According to LAK on r2SCAN geometries, an O atom (bonded to 3 In and 1 Zn; 3.68 Å from the defect) at interstitial H (charge -1; as a hydroxyl; nearest metals Ga at 2.3 Å, Zn at 2.5 Å, Zn at 2.6 Å, In at 3.0 Å and Zn at 3.1 Å) in amorphous InGaZnO4 quenched at 3 K/ps (remark: such values missed their lab check; a learned potential made the glass; it may ionize in a larger cell; metals trap two of the electrons, and in HSE06 such forms are almost never as stable as charge +1) has a NQCC C_Q for ¹⁷O of -1.81 MHz.
According to r2SCAN+rVV10, Br-for-Se substitution in a freestanding 1T-phase PtSe2 monolayer (remark: a lower bound, as the guest's own compounds aren't counted; not checked against measurements) has a Pt-rich formation energy for charge state q = 0, with bromine supplied from solid Br of 0.25 eV and a Se-rich formation energy for charge state q = 0, with bromine supplied from solid Br of 0.78 eV.
According to r2SCAN, ZnO in the P63mc structure containing 8.8×10²⁰ aluminum impurities per cubic centimeter on 2.08% of the zinc lattice positions (neutral dopants in a periodic supercell, undoped r2SCAN lattice parameters, without SOC) (remark: not checked against measurements) has a ΔE_V on doping (host-core aligned) of -0.035 eV, a valence-band-edge spectral weight after doping of 92 %, an Al-projected weight of the valence-band edge of 0.0 %, a change in CBM energy due to doping, with the host atom cores as reference of -0.037 eV, a Bloch character retained by the conduction band edge of 100 % and an Al share of the CB edge of 0.7 %.
At the r2SCAN level, Mo_W in W [Im-3m, No. 229] shows a net Bader charge of molybdenum of 0.17 e, a μ(Mo) of 0.0 μB, a relaxation volume ΔV_rel of -0.2 Å^3 and a nearest Mo–W separation of 2.74 Å.
At the RPBE at r2SCAN's lattice level, the N_i–Sn_Si complex in c-Si (charge +1, Cs symmetry, local vibrational mode: the 3rd highest of 3, mostly of atoms other than the defect's N) (remark: the structure may be metastable in r2SCAN) shows a harmonic mode frequency ω (64-site supercell, Brillouin zone sampled at one point) of 535 1/cm.
At the RPBE ΔSCF on r2SCAN+rVV10 geometries level, a C atom (in C4H10Ga; bonded to 2 H, C and Ga; one of 2 alike) of reacted GaEt3 (split into C4H10Ga (on Co and Si) and C2H5 (on Si)) on bare CoSi2(111), ending in a Si-Co-Si trilayer (coverage 0.91 per nm²) (remark: not checked against measurements; other products may be lower) shows a core-level C 1s binding-energy shift (relative to C bonded to 2 H, C and Ga in gaseous GaEt3, after adding the adsorbate-free surface's work function) of -1.39 eV.
At the ωB97X-D3(BJ) level, gaseous OsO2F⁺ (singlet, cation of: fluorodioxoosmium) shows an energy of zero-point vibrations of 0.232 eV.
At the rev-vdW-DF2 level, BO/TaSi2(10-12) (Si-terminated) shows a minimum adsorbate–surface B–Ta distance of 2.21 Å, a minimum adsorbate–surface B–Si distance of 2.27 Å, a minimum adsorbate–surface O–Si distance of 1.85 Å, a minimum adsorbate–surface O–Ta distance of 2.32 Å and a B–O bond distance in the adsorbate of 1.37 Å.
At the r2SCAN+rVV10 level, w-GaN with 33.3% Sc on the cation sublattice, ordered as complete columns parallel to c (no external stress, supercell composition Ga32Sc16N48) (remark: this method missed its lab check) shows an ε_∞ perpendicular to c of 5.78 and an ion-clamped dielectric constant parallel to c of 5.84.
According to rev-vdW-DF2, the elementary step SiCl2CH3* → SiClCH3* + Cl* on the Ni-terminated (100) surface of δ-Ni2Si (axes b < a < c) (remark: this method missed its lab check) has a transition-state energy relative to the adsorbed reactant of 0.23 eV.
According to transition-state theory on optB88-vdW//r2SCAN+rVV10, the reaction Hf(NMe2)4 → Hf(NMe2)3* + NMe2* (Hf(NMe2)4 = tetrakis(dimethylamido)hafnium) at a full inhibitor layer of 1,3-dimethylimidazol-2-ylidene (bound by IMe → C5H7N2* + ½ H2; 3.4 per nm²) on bare Cu(111) (1.48 nm² cell, gas at 10 Pa) (remark: not checked against measurements; from a constrained structure, not a true saddle; the final products' energy is unknown; the inhibitors move aside, over an unknown barrier; with estimated vibrations) has a lg(r_net / s⁻¹) per site, competing pathways excluded, T = 150 °C of -41.2, a lg(r_net / s⁻¹) per site, competing pathways excluded, T = 250 °C of -34.4 and a lg(r_net / s⁻¹) per site, competing pathways excluded, T = 350 °C of -29.7.
According to non-spin-polarized r2SCAN+rVV10//rev-vdW-DF2 in VASP, decomposition of adsorbed CCHOH to adsorbed CHC and adsorbed OH on the Ru(0001) surface (remark: the same calculation in rev-vdW-DF2 missed its lab check; these minima needn't be the lowest) has a forward E_b with the local minimum just ahead of the TS on the path as initial state of 0.636 eV and a transition-state energy relative to the local minimum just after it on the reaction path of 1.326 eV.
According to r2SCAN with HSE06 band edges, Fe_Ga in GaAl7N8 [Cm, No. 8] (alloy with an ordered atomic arrangement) (remark: a charge may not be stable; this method missed its lab check) has a maximum stable charge state, q_max of 2 e.
At the HSE06 ΔSCF level, an O atom (bonded to 3 Al at 1.73 to 2.00 Å; 4.0 Å from the defect's centre; 2.6 Å into the amorphous Al2O3 from the interface) at interstitial H (charge -1; 0.3 Å into the amorphous ZrO2 from the interface) in a stack of amorphous ZrO2/amorphous Al2O3 heterostructure (remark: atoms' shifts narrowly missed their lab check; one small model of the interface; includes this model's interface dipole) shows an O 1s XPS peak shift toward higher binding energy from the average position inside the amorphous ZrO2 before the defect is introduced of 0.16 eV.
According to r2SCAN ΔSCF, F_O in monoclinic HfO2 (charge -1, on the O site with 3 Hf at 2.04 to 2.14 Å, atom: Hf with 6 O at 2.07 to 2.28 Å and 1 F at 2.24 Å, 2.2 Å from the defect) (remark: such values missed their lab check, which had only other elements; the frozen core may make Hf's shifts 10 to 20% too large; less sure, as charge may have moved towards the hole) has a Hf 4f XPS chemical shift relative to the defect-free host of -1.84 eV and a screening contribution to the Hf 4f binding-energy shift with respect to the pristine crystal of -1.06 eV.
According to PBE0-D3(BJ)//ωB97X-D3(BJ), the reactant complex for Al(CH3)3 + B(OH)(OSiH3)2 → Al(OB(OSiH3)2)(CH3)2 + CH4 in the gas phase (singlet; second reactant: a molecular model of boron's hydroxyl; surface modeled: silica) (remark: not checked against measurements) has a H(298 K) − ΣH(free reactants, 298 K) of -64.1 kJ/mol.
According to RPBE on rescaled r2SCAN geometries, a free-standing 0.66 nm thick (100) film of CoSi [P213] (12 atomic layers, both faces Co/Si-terminated and cut 0.87 Å above the next Co/Si layer, with 5.2 O atoms/nm² adsorbed in an ordered layer on the top face) has a maximum atomic magnetic moment of 0.70 μB, a minimum local magnetic moment (negative if antiparallel to the largest) of -0.02 μB and a sum of local magnetic moments per 13-atom cell of 2.03 μB.
According to ωB97M-V/SMD//B3LYP-D4 with 12 explicit outer waters, [Ce(NH2O)(H2O)6]2+ (solvent: water) (dodecahedral, doublet, ligand bound by 1 O on N and 1 amine N; ligand, in any protonation state: hydroxylamine) has a total IAO charge on the outer water molecules of 0.34 e.
At the LDA level, a (101) superlattice of rutile TiO2 and ZrO2 (2 and 1 cation planes in turn, stress-free, space group P21/c, the ideal rutile cell's axes) (remark: the same calculation in PBEsol on the r2SCAN+rVV10 structure missed its lab check; the rutile cell can't hold a distortion that may lower it) shows an ion-clamped dielectric constant in the a direction of 6.35, a relative permittivity at optical frequencies for E ∥ b of 6.51 and an ε^∞_cc of 7.34.
At the r2SCAN-D4/SMD//B3LYP-D4 level, Si–Si bond rupture in aqueous medium with HF2⁻ as the etching species (silicon represented by the cluster Si(SiH3)2F–SiH3) (1 M etchant, 3 more waters treated explicitly, associative channel) (remark: this method missed its lab check) shows a Gibbs energy change ΔG for forming the prereaction complex from the separated reactants at 25 °C of 18.7 kJ/mol, a Gibbs free energy of the intermediate (adduct) relative to the separated reactants at 25 °C of 17.1 kJ/mol, a Gibbs energy of the second transition state relative to the separated reactants (Si-F forms, Si-Si breaks and 2 H transfers, 25 °C) of 74.0 kJ/mol and a ΔG(separated reactants → product complex) at 25 °C of -89.2 kJ/mol.
At the r2SCAN-D4/SMD//B3LYP-D4 level, germanium–hydrogen bond scission in GeF3-H on reaction with HF2⁻ under aqueous conditions (1 M etchant, 3 more waters treated explicitly, associative channel) (remark: this method missed its lab check; ωB97M-V's barriers for Ge and SiGe are far above those from measured etch rates) shows a ΔG‡(25 °C, largest rise from reactants or any earlier minimum) of 45.1 kJ/mol and a lg(k/s⁻¹) per bond from Eyring theory at 25 °C and c(etchant) = 1 mol/L of 4.9.
At the HSE06 ΔSCF on r2SCAN geometries level, a Ga atom (neighbours O at 1.85, 1.89, 1.90, 1.91 and 2.13 Å; nearest metal Ga at 2.88 Å) in amorphous In-Ga-Zn-O (In:Ga:Zn = 4:1:1) (pristine, quenched model 4) (remark: not checked against measurements; a learned potential made the glass) shows a ΔBE(Ga 2p) relative to the Ga mean in the defect-free film of -0.05 eV.
According to ωB97M-V//ωB97X-D3(BJ), the gas-phase dissociation GeH3(iBu) → GeH2(iBu) + H (remark: not checked against measurements) has a 0 K bond dissociation energy of 3.55 eV.
At the scalar-relativistic r2SCAN level, an isolated K⁰–In⁰ atom pair (lowest state found, E_int/V_nn, with V_nn the nuclear repulsion energy) (remark: not checked against measurements) shows a screening function at an interatomic distance of 0.6 Å of 0.0436, a screening function at an interatomic distance of 0.7 Å of 0.0298, a screening function at an interatomic distance of 0.8 Å of 0.0207, a screening function at an interatomic distance of 0.9 Å of 0.0148, a screening function at an interatomic distance of 1 Å of 0.0110 and a screening function at an interatomic distance of 1.1 Å of 0.00822.
According to HSE06 on r2SCAN geometries, an In atom (bonded to 5 O; 3.94 Å from the defect) at an O vacancy (charge 0; the missing O was bonded to 3 In and 1 Ga; nearest metals Ga at 1.6 Å, In at 1.9 Å, In at 2.4 Å, In at 2.5 Å and In at 3.7 Å) in amorphous In-Ga oxide (In:Ga = 3:1) (remark: such values missed their lab check, which had only other elements; a learned potential made the glass) has a ¹¹⁵In NQCC (C_Q) of 360 MHz.
According to HSE06 ΔSCF, an In atom (bonded to 4 O at 2.11 to 2.36 Å and 1 P at 2.61 Å; 0.1 Å into the amorphous HfO2 from the interface) in a stack of HfO2 on indium-terminated (001) InP (remark: atoms' shifts narrowly missed their lab check; one small model of the interface; includes this model's interface dipole) has an indium 3d binding energy minus its average over the interior of the InP of -0.05 eV.
At the B3LYP-D4/C-PCM with no outer waters level, aqueous HNO2 (singlet, protonated at O; ligand, in any protonation state: nitrite) shows a distance from the most positive H to its bonded O atom of 0.979 Å and a ZPE correction of 52.6 kJ/mol.
At the RPBE on r2SCAN geometries level, substitutional silver on an titanium site in a-TiSi (site average) (remark: not checked against measurements; a learned potential made the glass) shows a substitutional formation energy referenced to bulk Ag and bulk Ti of 1.75 eV.
At the r2SCAN level, AlN (wurtzite), Ca content 16.7% and Si content 16.7% of cation sites ((0001) thin film under -2% biaxial strain, one quasirandom Al32Ca8Si8N48 supercell, monodomain state) (remark: not checked against measurements; functionals disagree widely) shows an e33 piezoelectric coefficient of 0.29 C/m2.
At the r2SCAN level, TiSi2 [Fddd, No. 70] (C54 crystal, b axis shortest and c longest, [0-11](011) shear loading, all stresses but the applied shear relaxed) shows an ε_⊥ (normal to the slip plane) at shear strain γ = 1.4% of 0.0 %, an ε_⊥ (normal to the slip plane) at shear strain γ = 3.5% of 0.1 %, an ε_⊥ (normal to the slip plane) at shear strain γ = 7% of 0.5 %, an ε_⊥ (normal to the slip plane) at shear strain γ = 10.5% of 1.0 %, an ε_⊥ (normal to the slip plane) at shear strain γ = 14% of 1.6 % and an ε_⊥ (normal to the slip plane) at shear strain γ = 17.5% of 2.4 %.
At the r2SCAN-D4//ωB97X-D3(BJ) level, the gas-phase dissociation SnF(NH2)2 → Sn(NH2)2 + F (remark: not checked against measurements) shows a 0 K bond dissociation energy of 3.36 eV.
According to rev-vdW-DF2//r2SCAN+rVV10, the reaction Ru(chd)(CO)3 → Ru(chd)(CO)2* + CO (Ru(chd)(CO)3 = tricarbonyl(1,3-cyclohexadiene)ruthenium) at a full inhibitor layer of trimethoxy(propyl)silane (bound by Si(nPr)(OMe)3 + H* → SiC5H13O2* + CH4O; 2.8 per nm²), less one molecule per cell, on amorphous SiO2 with 4.1 OH per nm² (1.45 nm² cell) (remark: not checked against measurements; one patch of a glass that a learned potential made; the separated products may be too high; the slab has a lower form) has a reaction energy from the separated reactants to the separated products of 0.98 eV.